hybrid DFT (HSE06) predicts that a neutral vacancy on the Sr sublattice in AgCaSr [I4mm, tetragonal] (27-atom cell, from the pure elements) (remark: doubtful: it includes the strain energy of another functional's geometry) has a ΔEf of 0.94 eV.
hybrid DFT (HSE06) gives a neutral Ta-on-Ga antisite in TaPt6Ga [P4/mmm] (32-atom cell, from the pure elements) (remark: doubtful: it includes the strain energy of another functional's geometry) a ΔEf of 0.24 eV.